Au$_6$InAl$_3$ in #11 by r2SCAN => states at Fermi level with spin-orbit coupling 0.28 per eV per atom
Ba5Ag in C2/m by r2SCAN => elastic constant (C46) -2.1 GPa